Computed values

r2SCAN meta-GGA run on La3Ni2PtZn3 [P-62m, hexagonal] finished: absorption of a small sphere in water (400 to 700 nm) = 19 μm²/μm³, absorption of a small sphere in water (700 to 1350 nm) = 5.0 μm²/μm³
r2SCAN meta-GGA run on La2MgFe2 [Cmmm, orthorhombic] finished: absorption of a small sphere in water (400 to 700 nm) = 19 μm²/μm³, absorption of a small sphere in water (700 to 1350 nm) = 5.1 μm²/μm³
r2SCAN meta-GGA run on HfTi3Mn2 [P4/mmm, tetragonal] finished: absorption of a small sphere in water (400 to 700 nm) = 15 μm²/μm³, absorption of a small sphere in water (700 to 1350 nm) = 6.3 μm²/μm³
r2SCAN meta-GGA run on VPd2Au2 [I4/mmm, tetragonal] finished: absorption of a small sphere in water (400 to 700 nm) = 16 μm²/μm³, absorption of a small sphere in water (700 to 1350 nm) = 4.2 μm²/μm³
r2SCAN meta-GGA run on Zr2PdGa [P4/mmm] finished: absorption of a small sphere in water (400 to 700 nm) = 22 μm²/μm³, absorption of a small sphere in water (700 to 1350 nm) = 4.4 μm²/μm³
r2SCAN meta-GGA run on Ni6GeSb [P4/mmm] finished: absorption of a small sphere in water (400 to 700 nm) = 19 μm²/μm³, absorption of a small sphere in water (700 to 1350 nm) = 2.6 μm²/μm³
r2SCAN meta-GGA run on La2Rh4AgSn3 [P-4m2] finished: absorption of a small sphere in water (400 to 700 nm) = 19 μm²/μm³, absorption of a small sphere in water (700 to 1350 nm) = 6.3 μm²/μm³
r2SCAN meta-GGA run on Y5Pd4Pt [P4/mmm] finished: absorption of a small sphere in water (400 to 700 nm) = 33 μm²/μm³, absorption of a small sphere in water (700 to 1350 nm) = 8.3 μm²/μm³
r2SCAN+rVV10 run on Nb3Te4 [P6_3/m, hexagonal] finished: absorption of a small sphere in water (400 to 700 nm) = 11 μm²/μm³, absorption of a small sphere in water (700 to 1350 nm) = 2.9 μm²/μm³
r2SCAN meta-GGA run on ErNi2Al3 [P6/mmm, hexagonal] finished: absorption of a small sphere in water (400 to 700 nm) = 20 μm²/μm³, absorption of a small sphere in water (700 to 1350 nm) = 6.4 μm²/μm³
r2SCAN meta-GGA run on La2YC6 [C2/m] finished: absorption of a small sphere in water (400 to 700 nm) = 61 μm²/μm³, absorption of a small sphere in water (700 to 1350 nm) = 4.3 μm²/μm³
r2SCAN+rVV10 run on ditungsten trinitride [P6_3/mmc, hexagonal] finished: absorption of a small sphere in water (400 to 700 nm) = 5.6 μm²/μm³, absorption of a small sphere in water (700 to 1350 nm) = 6.8 μm²/μm³
r2SCAN meta-GGA run on Sr3Ni2P3 [Cmcm] finished: absorption of a small sphere in water (400 to 700 nm) = 18 μm²/μm³, absorption of a small sphere in water (700 to 1350 nm) = 5.9 μm²/μm³
r2SCAN meta-GGA run on BaAg2In5 [Immm, orthorhombic] finished: absorption of a small sphere in water (400 to 700 nm) = 14 μm²/μm³, absorption of a small sphere in water (700 to 1350 nm) = 2.9 μm²/μm³
r2SCAN meta-GGA run on ZrTiMo [Imma] finished: absorption of a small sphere in water (400 to 700 nm) = 10 μm²/μm³, absorption of a small sphere in water (700 to 1350 nm) = 4.0 μm²/μm³
r2SCAN meta-GGA run on NbRuPtCu [Pmmm, orthorhombic] finished: absorption of a small sphere in water (400 to 700 nm) = 7.5 μm²/μm³, absorption of a small sphere in water (700 to 1350 nm) = 2.3 μm²/μm³
r2SCAN meta-GGA run on VRuPt2 [P4/mmm] finished: absorption of a small sphere in water (400 to 700 nm) = 6.9 μm²/μm³, absorption of a small sphere in water (700 to 1350 nm) = 2.9 μm²/μm³
r2SCAN meta-GGA run on Ti4CoZn [P4/mmm] finished: absorption of a small sphere in water (400 to 700 nm) = 13 μm²/μm³, absorption of a small sphere in water (700 to 1350 nm) = 4.1 μm²/μm³
r2SCAN meta-GGA run on YMg4S5 [I4/mmm] finished: absorption of a small sphere in water (400 to 700 nm) = 4.4 μm²/μm³, absorption of a small sphere in water (700 to 1350 nm) = 20 μm²/μm³
r2SCAN+rVV10 run on La6Mg2ON [Fm-3m, cubic] finished: absorption of a small sphere in water (400 to 700 nm) = 28 μm²/μm³, absorption of a small sphere in water (700 to 1350 nm) = 6.5 μm²/μm³
r2SCAN meta-GGA run on VMoZn4 [F-43m, cubic] finished: absorption of a small sphere in water (400 to 700 nm) = 8.8 μm²/μm³, absorption of a small sphere in water (700 to 1350 nm) = 2.9 μm²/μm³
r2SCAN meta-GGA run on Pd2TiSi [Cmcm, orthorhombic] finished: absorption of a small sphere in water (400 to 700 nm) = 14 μm²/μm³, absorption of a small sphere in water (700 to 1350 nm) = 3.8 μm²/μm³
r2SCAN meta-GGA run on SrMg3Zn2 [P6/mmm, hexagonal] finished: absorption of a small sphere in water (400 to 700 nm) = 20 μm²/μm³, absorption of a small sphere in water (700 to 1350 nm) = 2.8 μm²/μm³
r2SCAN meta-GGA run on YAgGa3 [I4mm, tetragonal] finished: absorption of a small sphere in water (400 to 700 nm) = 10 μm²/μm³, absorption of a small sphere in water (700 to 1350 nm) = 3.6 μm²/μm³
r2SCAN meta-GGA run on CrMnFe2 [Immm, orthorhombic] finished: absorption of a small sphere in water (400 to 700 nm) = 10 μm²/μm³, absorption of a small sphere in water (700 to 1350 nm) = 3.4 μm²/μm³
r2SCAN meta-GGA run on SrLaPt [P4/mmm, tetragonal] finished: absorption of a small sphere in water (400 to 700 nm) = 32 μm²/μm³, absorption of a small sphere in water (700 to 1350 nm) = 6.2 μm²/μm³
r2SCAN meta-GGA run on La2YMg2 [Cmmm, orthorhombic] finished: absorption of a small sphere in water (400 to 700 nm) = 19 μm²/μm³, absorption of a small sphere in water (700 to 1350 nm) = 4.0 μm²/μm³
r2SCAN meta-GGA run on LaRuSn2 [P2_1/m, monoclinic] finished: absorption of a small sphere in water (400 to 700 nm) = 14 μm²/μm³, absorption of a small sphere in water (700 to 1350 nm) = 6.0 μm²/μm³
r2SCAN meta-GGA run on CaCuGa [Pnma, orthorhombic] finished: absorption of a small sphere in water (400 to 700 nm) = 21 μm²/μm³, absorption of a small sphere in water (700 to 1350 nm) = 6.0 μm²/μm³
r2SCAN meta-GGA run on SrLa3Ir8 [R3m, rhombohedral] finished: absorption of a small sphere in water (400 to 700 nm) = 14 μm²/μm³, absorption of a small sphere in water (700 to 1350 nm) = 2.5 μm²/μm³
r2SCAN meta-GGA run on BaRhSiN [P4/nmm, tetragonal] finished: absorption of a small sphere in water (400 to 700 nm) = 19 μm²/μm³, absorption of a small sphere in water (700 to 1350 nm) = 6.7 μm²/μm³
r2SCAN meta-GGA run on V4AuGeN2 [P-6m2] finished: absorption of a small sphere in water (400 to 700 nm) = 16 μm²/μm³, absorption of a small sphere in water (700 to 1350 nm) = 3.7 μm²/μm³